DFT results

Gold at a substitutional site neighboring an oxygen interstitial in diamond cubic silicon (charge 0, spin 1/2, about Cs symmetry, nucleus: Si with 4 Si at 2.36 Å, 3.83 Å from the atom with the most spin, mean of 2 alike) was studied in r²SCAN on HSE06 geometries (remark: the isotropic part lacks core polarization), where its isotropic ²⁹Si hyperfine coupling a equals -26.2 MHz and its axial ²⁹Si hyperfine coupling b (A∥ = a + 2b) equals -4.49 MHz. Within r²SCAN-D4//ωB97X-D3(BJ), the gas-phase dissociative electron attachment e⁻ + MnCp(NH2) → MnCp⁻ + NH2 (remark: not checked against measurements) is found to have a thermochemical threshold energy at 0 K of 2.78 eV. One HF molecule in hydrogenated amorphous SiC with 42 atomic percent hydrogen (simulated as Si$_{40}$C$_{44}$H$_{60}$) (guest in the most stable position of one cell, its centre 2.38 Å from the nearest atom of the empty glass, nearest guest–host pair H–C at 1.79 Å) was studied in rev-vdW-DF2 on r²SCAN+rVV10 geometries (remark: not checked against measurements; the glass is a bond-switching model), where its solution energy (from the free gas, negative if bound) equals -0.46 eV. Within r²SCAN on r²SCAN+rVV10 geometries, Sc in place of Al paired with a vacancy of N at the 180° domain wall on (11-20) in wurtzite AlN (the armchair inversion boundary, charge +1, defect at (0.333, 0.667, 0) and (0.333, 0.667, -0.5) of the non-polar parent's cell, one defect per 107 Å² of wall) (remark: not checked against measurements; uncorrected for its images' field, which can attract the wall) is found to have a binding energy to the wall (positive if they attract) of 0.157 eV and a size of its energy difference between the two domains of 0.214 eV. Within r²SCAN+rVV10//rev-vdW-DF2, the reaction CHCO* → CH* + CO* on Mo(110) (remark: not checked against measurements) is found to have a reaction energy (each species adsorbed separately) of -0.32 eV. Within r²SCAN + a Boltzmann size-effect model, LiRhAl2 (Fm-3m) ((001) top surface, current in that plane and perpendicular to [110], single crystal with fully diffuse surfaces) (remark: not checked against measurements; its bulk resistivity comes from a calculation that missed its lab check) is found to have a square-wire resistivity at 295 K (5 nm wide) of 25.2 μΩ cm, a square-wire resistivity at 295 K (10 nm wide) of 16.7 μΩ cm and a square-wire resistivity at 295 K (20 nm wide) of 12.4 μΩ cm. Within ωB97X-D3(BJ), gaseous NEtMe⁻ (singlet, anion of: ethylmethylaminyl radical) is found to have a shortest C-H bond length of 1.095 Å, a longest C-H bond length of 1.131 Å, a C-C bond length of 1.529 Å, a shortest C-N bond length of 1.410 Å and a longest C-N bond length of 1.416 Å. GaPdLu (#62) (geometry optimized at the r²SCAN level, axis convention b < a < c) was studied in HSE06 + Boltzmann transport with a constant mean free path (remark: not checked against measurements), where its transverse orbital magnetoresistance Δρ/ρ (averaged over three axes, with field times mean free path at 100 T nm) equals 2.3 %, its transverse orbital magnetoresistance Δρ/ρ (averaged over three axes, with field times mean free path at 1000 T nm) equals 50 %, its longitudinal orbital magnetoresistance Δρ/ρ (averaged over three axes, with field times mean free path at 100 T nm) equals 1.1 % and its longitudinal orbital magnetoresistance Δρ/ρ (averaged over three axes, with field times mean free path at 1000 T nm) equals 19 %.